Relaxed structures from a DFT study of interstitial H near the interface of amorphous SiO2 on β-Ga2O3(-201)

They can include metastable forms and reference structures, such as a clean host or a free molecule. Learned potentials proposed many of the starting structures, and made any amorphous part.

A periodic cell (Ga60HO156Si33, charge -1), relaxed in r2SCAN:
250
Lattice="10.5862 0 0 0.3246 10.5813 0 0 0 27.0751" pbc="T T T"
Ga 7.96 0.584 0.32
Ga 3.99 6.837 0.325
Ga 10.191 2.919 0.608
Ga 1.675 4.792 0.651
O 9.731 1.129 0.831
O 3.433 5.162 0.9
O 5.729 7.165 0.91
O 7.998 9.399 0.882
O 1.359 3.049 1.083
O 8.965 6.601 1.074
O 2.085 0.351 1.199
Ga 6.327 8.825 1.276
O 10.766 8.919 1.283
O 6.903 1.627 1.384
O 2.963 8.01 1.422
O 4.081 2.382 1.469
O 6.245 4.477 1.473
O 5.098 10.101 1.537
O 9.016 3.866 1.593
O 0.812 5.942 1.767
Ga 4.498 4.094 2.212
Ga 8.997 8.433 2.227
Ga 0.088 0.087 2.269
Ga 5.278 1.207 2.329
Ga 7.391 3.22 2.29
Ga 6.529 6.109 2.332
Ga 2.424 2.096 2.364
Ga 3.476 9.615 2.423
Ga 9.656 5.462 2.526
Ga 1.415 7.551 2.467
O 7.154 7.996 2.958
O 0.745 1.528 3.293
O 9.472 10.043 3.25
O 2.93 3.66 3.406
O 5.039 5.67 3.411
O 10.025 7.307 3.426
O 1.673 9.334 3.353
O 3.451 0.753 3.458
O 5.748 2.863 3.454
O 7.922 5.345 3.454
O 6.318 0.108 3.652
O 8.485 2.27 3.66
O 4.49 8.544 3.695
O 10.657 4.383 3.767
O 2.275 6.547 3.833
Ga 7.995 0.592 4.165
Ga 10.184 2.676 4.194
Ga 1.797 4.817 4.218
Ga 6.16 9.039 4.243
Ga 4.007 6.874 4.271
Ga 1.525 9.429 5.234
Ga 3.393 0.943 5.295
Ga 5.576 3.082 5.259
Ga 7.757 5.231 5.289
Ga 9.92 7.328 5.286
O 5.07 1.415 5.888
O 7.263 3.559 5.871
O 9.438 5.663 5.912
O 1.004 7.785 5.884
O 3.196 9.851 5.868
O 0.033 0.044 6.02
O 6.566 6.418 6.031
O 8.71 8.515 6.002
O 7.868 0.715 6.053
O 2.239 2.143 6.087
O 10.069 2.808 6.076
O 4.424 4.256 6.086
O 1.659 4.914 6.101
O 3.833 7.032 6.12
O 6 9.164 6.079
Ga 9.373 10.043 7.038
Ga 6.082 0.361 7.117
Ga 0.682 1.563 7.085
Ga 8.285 2.462 7.071
Ga 2.879 3.67 7.112
Ga 10.494 4.547 7.103
Ga 5.04 5.791 7.102
Ga 2.068 6.667 7.084
Ga 7.185 7.926 7.1
Ga 4.221 8.803 7.118
O 9.482 1.222 8.092
O 3.263 5.413 8.123
O 0.527 6.078 8.14
O 5.438 7.553 8.1
O 2.675 8.198 8.123
O 7.601 9.681 8.084
O 4.848 10.354 8.126
O 6.764 1.878 8.176
O 1.087 3.315 8.161
O 8.939 3.948 8.177
O 1.686 0.495 8.333
O 6.084 4.727 8.33
O 8.232 6.825 8.306
O 10.393 8.962 8.264
O 3.904 2.619 8.385
Ga 9.929 7.281 8.829
Ga 7.766 5.151 8.911
Ga 1.503 9.394 8.859
Ga 3.368 0.947 8.972
Ga 5.586 3.066 8.969
Ga 9.339 1.352 9.933
Ga 7.419 9.832 9.949
Ga 0.946 3.433 10.034
Ga 3.12 5.534 9.974
Ga 5.263 7.681 9.958
O 6.984 8.105 10.419
O 9.141 10.26 10.417
O 4.813 5.979 10.478
O 0.405 1.78 10.59
O 2.625 3.887 10.618
O 9.818 7.316 10.687
O 4.181 8.927 10.69
O 1.315 9.434 10.699
O 5.971 0.379 10.823
O 3.146 1.151 10.791
O 5.607 3.246 10.832
O 7.654 5.206 10.79
O 2.023 6.78 10.765
O 10.352 4.582 10.933
O 8.313 2.298 11.273
Ga 7.978 7.047 11.611
Ga 10.22 9.181 11.606
Ga 0.492 6.187 11.695
Ga 5.736 4.935 11.805
Ga 2.691 8.373 11.751
Ga 1.489 0.704 11.903
Ga 6.423 1.85 11.984
Ga 3.547 2.807 12.01
Ga 8.769 4.143 11.995
Ga 4.666 10.457 11.957
O 8.654 8.654 12.472
O 6.372 6.481 12.638
O 10.384 0.17 12.652
O 2.94 10.009 12.696
O 4.76 1.594 12.794
O 4.202 4.424 12.845
O 0.708 7.866 12.832
Ga 9.129 1.414 12.94
O 1.933 2.31 12.93
O 8.98 5.959 12.947
O 1.426 5.161 13.012
O 3.656 7.29 13.011
O 6.992 3.692 13.178
O 5.705 9.382 13.186
O 7.483 0.752 13.351
O 9.695 3.109 13.357
Ga 7.484 9.52 13.548
Ga 3.098 5.691 13.603
Ga 0.854 3.545 13.743
Ga 5.388 7.646 13.726
Si 8.426 6.584 14.427
Si 0.574 7.891 14.468
O 7.394 7.856 14.535
Si 7.011 3.87 14.838
O 0.889 9.387 14.946
O 9.79 7.236 15.047
O 1.677 6.861 15.061
O 7.821 5.258 15.167
O 4.852 7.269 15.417
O 7.678 2.553 15.53
O 5.522 3.989 15.502
O 0.763 4.197 15.454
O 9.277 0.395 15.624
O 3.166 5.167 15.652
Si 1.527 5.501 15.967
Si 0.511 10.446 16.104
O 1.175 1.15 16.28
Si 8.138 1.28 16.417
O 3.268 2.791 16.397
Si 4.203 4.104 16.41
Si 4.891 8.059 16.784
O 6.89 0.378 16.936
O 3.941 9.398 16.862
O 6.416 8.512 17.174
Si 2.149 2.016 17.278
O 0.986 5.941 17.393
O 0.551 9.559 17.441
O 8.971 1.74 17.71
O 4.494 4.583 17.933
O 4.284 7.154 17.999
Si 6.785 9.818 18.052
O 3.049 1.079 18.211
O 8.156 4.145 18.175
O 1.333 2.986 18.289
Si 3.837 10.135 18.318
O 9.19 6.42 18.716
Si 4.893 5.915 18.825
O 6.501 6.108 18.802
Si 0.223 6.272 18.793
Si 8.523 2.741 18.883
O 5.387 10.156 18.861
Si 1.02 9.226 18.961
Si 7.938 5.46 19.108
O 8.019 9.554 19.071
O 2.61 9.47 19.163
O 0.793 7.672 19.305
O 7.169 2.202 19.59
Si 0.709 3.442 19.73
O 0.622 5.058 19.77
O 10.574 10.131 19.831
O 9.799 2.837 19.866
O 4.299 5.931 20.325
Si 9.046 9.798 20.327
O 7.948 4.957 20.629
O 1.562 2.968 20.996
Si 7.036 1.604 21.106
O 8.153 0.454 21.179
O 5.554 0.99 21.297
O 9.19 8.531 21.309
O 3.432 10.302 21.721
Si 4.402 5.565 21.932
Si 7.333 4.411 22.045
O 5.734 4.667 22.046
O 7.445 2.784 22.123
Si 4.257 0.79 22.241
O 3.047 4.745 22.301
O 3.593 2.236 22.429
Si 2.381 3.283 22.362
O 1.024 8.804 22.4
Si 9.982 8.55 22.758
Si 2.262 9.774 22.783
O 4.497 6.798 22.972
O 8.203 5.11 23.166
O 1.272 0.569 23.294
H 7.461 7.689 23.381
O 9.436 9.934 23.488
O 9.681 7.227 23.573
O 4.782 0.295 23.687
O 1.416 3.095 23.678
O 3.129 9.161 23.997
Si 8.051 6.501 24.061
Si 0.963 1.699 24.379
Si 5.1 6.947 24.526
O 6.426 6.09 24.646
Si 4.494 9.75 24.666
O 9.987 1.533 24.775
O 5.508 8.529 24.826
Si 9.047 0.171 24.868
O 7.7 0.679 25.591
O 8.636 6.177 25.581
O 3.928 6.649 25.613
O 1.764 1.456 25.786
O 9.902 9.651 25.96
O 4.131 10.435 26.104
O 1.815 9.416 26.305
O 0.346 7.213 26.412
Si 2.315 0.183 26.639
O 10.582 4.678 26.698
Si 9.722 6.139 26.705
Si 0.413 8.782 26.706

A periodic cell (Ga60HO156Si33, charge -1), relaxed in r2SCAN:
250
Lattice="10.5862 0 0 0.3246 10.5813 0 0 0 27.0751" pbc="T T T"
Ga 4.099 6.816 0.332
Ga 8.05 0.599 0.38
Ga 10.129 2.84 0.446
Ga 1.714 4.769 0.692
O 3.488 5.162 0.872
O 5.826 7.179 0.911
O 8.068 9.387 0.894
O 9.739 1.035 1.087
O 1.305 3.037 1.084
O 9.004 6.598 1.078
O 2.102 0.373 1.203
Ga 6.39 8.848 1.317
O 10.784 8.889 1.306
O 6.937 1.651 1.387
O 3.054 7.998 1.419
O 4.095 2.404 1.455
O 6.303 4.49 1.47
O 5.144 10.121 1.496
O 9.14 3.869 1.647
O 0.87 5.972 1.791
Ga 4.55 4.097 2.215
Ga 5.306 1.238 2.312
Ga 2.418 2.121 2.337
Ga 7.482 3.239 2.265
Ga 6.589 6.113 2.35
Ga 9.041 8.428 2.271
Ga 0.097 0.08 2.395
Ga 3.529 9.64 2.397
Ga 9.72 5.449 2.538
Ga 1.488 7.563 2.459
O 7.19 8.01 2.985
O 3.495 0.765 3.434
O 0.821 1.515 3.396
O 5.773 2.885 3.446
O 2.956 3.686 3.381
O 5.077 5.69 3.402
O 10.046 7.286 3.447
O 1.712 9.335 3.351
O 9.507 9.98 3.382
O 7.961 5.353 3.471
O 6.347 0.122 3.639
O 8.51 2.28 3.69
O 4.529 8.571 3.69
O 10.7 4.414 3.825
O 2.321 6.575 3.855
Ga 8.02 0.6 4.178
Ga 10.221 2.697 4.179
Ga 1.846 4.839 4.226
Ga 4.056 6.897 4.27
Ga 6.193 9.062 4.255
Ga 5.599 3.083 5.249
Ga 1.548 9.424 5.239
Ga 3.411 0.95 5.269
Ga 7.78 5.229 5.297
Ga 9.935 7.324 5.294
O 5.087 1.419 5.886
O 7.275 3.564 5.889
O 9.449 5.67 5.95
O 1.019 7.787 5.899
O 3.218 9.86 5.864
O 0.057 0.033 6.038
O 6.587 6.418 6.041
O 8.728 8.506 6.03
O 7.879 0.715 6.067
O 2.269 2.143 6.094
O 10.088 2.81 6.083
O 4.448 4.258 6.085
O 1.692 4.921 6.112
O 3.863 7.043 6.123
O 6.021 9.171 6.089
Ga 9.391 10.039 7.041
Ga 6.098 0.366 7.118
Ga 0.703 1.562 7.072
Ga 8.308 2.46 7.068
Ga 2.904 3.671 7.107
Ga 10.517 4.541 7.102
Ga 5.061 5.792 7.1
Ga 2.09 6.667 7.085
Ga 7.202 7.925 7.11
Ga 4.24 8.809 7.116
O 9.498 1.215 8.092
O 3.288 5.417 8.124
O 5.455 7.557 8.106
O 2.693 8.202 8.127
O 7.612 9.681 8.095
O 4.865 10.357 8.133
O 6.784 1.876 8.19
O 1.108 3.312 8.162
O 8.961 3.937 8.194
O 0.552 6.072 8.153
O 1.696 0.499 8.341
O 6.095 4.73 8.342
O 8.239 6.826 8.33
O 10.402 8.963 8.283
O 3.917 2.625 8.393
Ga 9.945 7.274 8.823
Ga 7.783 5.143 8.907
Ga 1.516 9.395 8.855
Ga 3.38 0.95 8.967
Ga 5.601 3.065 8.967
Ga 9.34 1.35 9.92
Ga 7.42 9.832 9.949
Ga 0.952 3.425 10.026
Ga 3.128 5.529 9.968
Ga 5.27 7.679 9.956
O 6.984 8.11 10.439
O 9.137 10.267 10.437
O 4.814 5.981 10.49
O 0.399 1.781 10.6
O 2.624 3.889 10.625
O 9.823 7.31 10.688
O 4.188 8.923 10.696
O 1.321 9.432 10.7
O 5.971 0.371 10.835
O 3.149 1.148 10.79
O 5.601 3.24 10.835
O 7.657 5.198 10.791
O 2.034 6.774 10.769
O 10.359 4.575 10.934
O 8.309 2.296 11.266
Ga 7.986 7.037 11.604
Ga 10.223 9.173 11.601
Ga 0.499 6.18 11.682
Ga 2.696 8.371 11.745
Ga 5.739 4.927 11.8
Ga 1.49 0.694 11.894
Ga 6.418 1.847 11.986
Ga 3.55 2.798 12
Ga 8.774 4.136 11.983
Ga 4.666 10.452 11.958
O 8.666 8.638 12.485
O 6.378 6.468 12.644
O 10.39 0.159 12.658
O 2.941 10.004 12.698
O 4.758 1.588 12.801
O 4.204 4.416 12.849
O 0.705 7.849 12.829
Ga 9.127 1.402 12.904
O 1.936 2.3 12.928
O 1.418 5.155 13.017
O 8.972 5.942 12.95
O 3.651 7.29 13.017
O 6.974 3.68 13.175
O 5.699 9.376 13.2
O 7.484 0.746 13.348
O 9.684 3.097 13.35
Ga 7.482 9.511 13.535
Ga 3.095 5.682 13.582
Ga 0.846 3.529 13.723
Ga 5.389 7.632 13.719
Si 8.408 6.57 14.42
O 7.385 7.848 14.538
Si 0.559 7.866 14.459
Si 6.984 3.861 14.828
O 0.877 9.361 14.943
O 9.777 7.213 15.048
O 1.664 6.845 15.065
O 7.796 5.246 15.168
O 0.747 4.166 15.443
O 4.845 7.207 15.406
O 7.648 2.54 15.522
O 5.499 3.968 15.509
O 9.247 0.368 15.598
O 3.141 5.144 15.67
Si 1.502 5.476 15.949
Si 0.479 10.428 16.077
O 1.139 1.134 16.26
Si 8.102 1.251 16.374
O 3.244 2.766 16.414
Si 4.178 4.08 16.411
Si 4.864 8.008 16.763
O 3.911 9.348 16.824
O 6.859 0.336 16.89
O 6.388 8.46 17.161
Si 2.107 1.991 17.266
O 0.924 5.914 17.369
O 0.499 9.557 17.43
O 8.922 1.709 17.682
O 4.478 4.55 17.942
O 4.252 7.121 17.997
Si 6.752 9.783 18.007
O 2.988 1.03 18.197
O 8.06 4.107 18.208
O 1.277 2.947 18.285
Si 3.801 10.092 18.273
O 9.123 6.387 18.721
Si 4.856 5.884 18.827
Si 10.746 6.247 18.757
O 5.353 10.128 18.811
Si 8.447 2.683 18.86
O 6.46 6.095 18.856
Si 0.989 9.191 18.928
O 7.991 9.526 19.032
Si 7.885 5.425 19.139
O 2.581 9.409 19.122
O 0.733 7.642 19.28
O 7.095 2.103 19.545
Si 0.621 3.421 19.703
O 0.537 5.035 19.74
O 9.716 2.8 19.847
O 10.555 10.078 19.84
O 4.27 5.881 20.335
Si 9.014 9.757 20.285
O 7.907 4.931 20.681
Si 6.943 1.484 21.048
O 1.437 3.003 21.002
O 8.124 0.399 21.159
O 5.495 0.799 21.233
O 9.119 8.489 21.285
O 3.348 10.169 21.688
Si 4.372 5.561 21.945
Si 7.276 4.293 22.044
Si 4.144 0.732 22.125
O 3.548 2.217 22.13
O 7.28 2.676 22.071
O 5.717 4.692 22.148
Si 2.347 3.266 22.309
O 3.03 4.731 22.327
O 0.885 8.73 22.536
Si 9.825 8.535 22.761
Si 2.182 9.707 22.796
O 4.481 6.841 22.934
O 1.27 0.552 23.209
O 8.215 4.8 23.241
O 9.358 7.166 23.484
O 4.591 0.433 23.642
O 9.194 9.786 23.573
O 1.454 3.042 23.659
O 3.065 9.146 24.023
Si 8.252 6.15 24.138
O 6.731 6.651 24.166
Si 0.852 1.664 24.29
O 9.836 1.521 24.355
Si 5.212 7.146 24.397
Si 4.394 9.877 24.649
O 5.494 8.724 24.725
Si 8.958 0.225 24.834
O 7.658 0.678 25.647
O 4.306 6.596 25.599
O 8.643 5.832 25.651
O 1.505 1.356 25.757
O 10.076 9.956 25.972
O 4.054 10.573 26.067
H 9.389 2.745 26.197
O 10.659 7.417 26.212
O 1.878 9.327 26.386
O 0.241 4.902 26.638
Si 2.231 0.193 26.65
Si 9.785 6.147 26.741
Si 0.384 8.883 26.731

A periodic cell (Ga60HO156Si33, charge -1), relaxed in r2SCAN:
250
Lattice="10.5862 0 0 0.3246 10.5813 0 0 0 27.0751" pbc="T T T"
Ga 3.955 6.88 0.233
Ga 7.936 0.61 0.313
Ga 10.182 2.933 0.617
Ga 1.669 4.818 0.645
O 9.711 1.146 0.82
O 3.418 5.202 0.89
O 5.696 7.169 0.901
O 7.973 9.42 0.86
O 1.341 3.085 1.106
O 8.906 6.598 1.055
O 2.029 0.372 1.207
Ga 6.291 8.836 1.194
O 10.718 8.931 1.263
O 6.883 1.652 1.375
O 2.938 8.035 1.409
O 4.055 2.402 1.462
O 6.225 4.497 1.46
O 5.079 10.118 1.517
O 8.996 3.887 1.581
O 0.766 5.987 1.716
Ga 4.474 4.122 2.19
Ga 8.955 8.469 2.233
Ga 0.079 0.102 2.261
Ga 5.258 1.225 2.313
Ga 7.368 3.247 2.285
Ga 6.498 6.135 2.319
Ga 2.405 2.116 2.372
Ga 1.4 7.571 2.443
Ga 3.457 9.625 2.401
Ga 9.628 5.485 2.521
O 7.129 8.018 2.937
O 9.448 10.07 3.239
O 0.722 1.547 3.295
O 1.639 9.349 3.342
O 3.429 0.764 3.446
O 5.729 2.88 3.443
O 2.919 3.677 3.409
O 7.896 5.356 3.443
O 5.022 5.682 3.412
O 9.988 7.322 3.41
O 6.294 0.134 3.642
O 8.465 2.297 3.653
O 10.643 4.406 3.748
O 4.46 8.565 3.688
O 2.248 6.558 3.81
Ga 7.97 0.618 4.154
Ga 10.164 2.701 4.186
Ga 1.782 4.829 4.217
Ga 6.136 9.058 4.215
Ga 3.981 6.89 4.252
Ga 5.555 3.096 5.245
Ga 1.504 9.441 5.222
Ga 3.375 0.953 5.284
Ga 7.737 5.24 5.278
Ga 9.901 7.337 5.272
O 5.05 1.43 5.88
O 7.241 3.571 5.865
O 9.42 5.672 5.901
O 0.985 7.794 5.871
O 3.173 9.865 5.86
O 0.016 0.056 6.014
O 7.851 0.73 6.044
O 6.55 6.427 6.026
O 8.697 8.526 5.995
O 2.223 2.154 6.081
O 10.053 2.824 6.069
O 4.407 4.266 6.082
O 1.641 4.926 6.096
O 3.813 7.043 6.106
O 5.984 9.176 6.06
Ga 9.357 10.054 7.027
Ga 6.064 0.372 7.103
Ga 0.666 1.574 7.075
Ga 8.266 2.475 7.063
Ga 2.863 3.681 7.106
Ga 10.476 4.56 7.097
Ga 5.023 5.803 7.089
Ga 2.051 6.68 7.075
Ga 7.168 7.939 7.084
Ga 4.205 8.814 7.102
O 9.467 1.235 8.083
O 3.247 5.426 8.116
O 0.511 6.091 8.132
O 5.421 7.565 8.088
O 2.659 8.21 8.113
O 7.585 9.692 8.074
O 4.832 10.363 8.115
O 6.747 1.887 8.17
O 1.072 3.327 8.155
O 8.922 3.96 8.17
O 1.669 0.508 8.328
O 6.066 4.74 8.327
O 8.215 6.838 8.299
O 10.378 8.975 8.258
O 3.888 2.631 8.381
Ga 9.913 7.294 8.82
Ga 7.749 5.165 8.902
Ga 1.488 9.405 8.851
Ga 3.353 0.956 8.962
Ga 5.571 3.077 8.962
Ga 9.329 1.36 9.923
Ga 5.254 7.69 9.946
Ga 7.41 9.84 9.938
Ga 0.937 3.44 10.028
Ga 3.111 5.542 9.966
O 6.974 8.114 10.413
O 9.131 10.27 10.411
O 4.802 5.99 10.474
O 0.394 1.789 10.586
O 2.616 3.896 10.614
O 9.81 7.325 10.681
O 4.174 8.933 10.688
O 1.307 9.442 10.692
O 5.966 0.383 10.824
O 3.138 1.157 10.784
O 5.597 3.254 10.828
O 7.644 5.214 10.785
O 2.018 6.787 10.764
O 10.345 4.591 10.93
O 8.304 2.305 11.268
Ga 7.968 7.055 11.604
Ga 10.211 9.187 11.598
Ga 0.484 6.194 11.69
Ga 2.685 8.378 11.748
Ga 5.727 4.945 11.797
Ga 1.482 0.708 11.893
Ga 6.417 1.857 11.98
Ga 3.541 2.812 12.001
Ga 8.761 4.151 11.99
Ga 4.66 10.462 11.953
O 8.647 8.662 12.465
O 10.378 0.174 12.647
O 6.365 6.487 12.635
O 2.933 10.015 12.691
O 4.754 1.599 12.789
O 4.197 4.429 12.843
O 0.706 7.868 12.829
Ga 9.125 1.422 12.926
O 1.928 2.314 12.923
O 8.975 5.968 12.941
O 1.42 5.168 13.01
O 3.649 7.299 13.02
O 6.993 3.695 13.18
O 5.696 9.387 13.19
O 9.691 3.116 13.35
O 7.481 0.761 13.354
Ga 7.477 9.528 13.541
Ga 3.093 5.695 13.599
Ga 0.851 3.549 13.737
Ga 5.384 7.649 13.73
Si 8.425 6.593 14.421
Si 0.577 7.889 14.465
O 7.39 7.862 14.528
Si 7.02 3.876 14.838
O 0.9 9.386 14.939
O 9.788 7.246 15.043
O 1.672 6.855 15.068
O 7.827 5.266 15.166
O 4.858 7.25 15.425
O 7.702 2.567 15.538
O 5.535 3.993 15.508
O 0.773 4.19 15.454
O 9.303 0.402 15.641
O 3.173 5.17 15.671
Si 1.534 5.494 15.974
Si 0.537 10.441 16.105
O 1.205 1.141 16.286
Si 8.158 1.289 16.418
O 3.291 2.797 16.412
Si 4.22 4.114 16.425
Si 4.91 8.038 16.793
O 6.904 0.381 16.912
O 3.961 9.378 16.87
O 6.439 8.501 17.156
Si 2.177 2.008 17.283
O 0.989 5.923 17.404
O 0.596 9.539 17.435
O 8.973 1.738 17.73
O 4.529 4.587 17.948
O 4.329 7.148 18.033
Si 6.808 9.812 18.02
O 3.083 1.071 18.209
O 8.207 4.156 18.232
O 1.351 2.967 18.297
Si 3.871 10.128 18.319
O 6.543 6.101 18.846
Si 0.259 6.258 18.818
O 9.226 6.429 18.783
Si 8.549 2.735 18.913
Si 4.934 5.906 18.863
O 5.426 10.152 18.851
Si 1.065 9.212 18.955
O 8.061 9.544 19.015
Si 7.978 5.464 19.17
O 2.649 9.467 19.174
O 0.847 7.659 19.316
O 7.175 2.218 19.605
Si 0.746 3.418 19.747
O 0.658 5.037 19.79
O 10.611 10.121 19.814
O 9.832 2.814 19.892
Si 9.071 9.8 20.271
O 4.364 5.901 20.37
O 7.992 4.973 20.704
O 1.625 2.937 20.995
O 8.167 0.44 21.132
Si 7.037 1.58 21.105
O 5.561 0.966 21.321
O 9.208 8.541 21.27
O 3.431 10.283 21.756
Si 4.454 5.557 21.994
O 7.474 2.736 22.137
Si 7.367 4.36 22.086
O 5.782 4.636 22.128
Si 4.282 0.738 22.294
O 3.099 4.708 22.314
Si 2.425 3.254 22.377
O 1.014 8.809 22.45
O 3.614 2.184 22.512
Si 9.97 8.633 22.713
Si 2.288 9.756 22.841
O 4.55 6.765 23.035
O 8.265 4.963 23.264
O 1.282 0.54 23.36
O 9.608 7.275 23.494
O 9.376 9.954 23.469
O 4.831 0.187 23.705
O 1.407 3.091 23.658
O 6.929 7.176 23.765
Si 8.293 6.42 24.01
O 3.158 9.122 24.029
Si 0.924 1.716 24.378
Si 5.316 6.92 24.558
O 9.928 1.571 24.694
Si 8.998 0.216 24.847
Si 4.502 9.708 24.754
H 5.842 5.642 25.118
O 5.513 8.544 25.132
O 3.873 6.787 25.546
O 7.664 0.726 25.583
O 8.577 6.071 25.576
O 1.64 1.504 25.832
O 9.869 9.697 25.925
O 4.056 10.542 26.093
O 0.231 7.25 26.345
O 1.764 9.441 26.3
Si 2.243 0.222 26.642
O 10.571 4.689 26.685
Si 9.681 6.125 26.721
Si 0.356 8.809 26.689
